DFT results

Calculations on gaseous GeF2 with ωB97M-V//PBE0-D3(BJ) yield a spin multiplicity of the ground state of 1.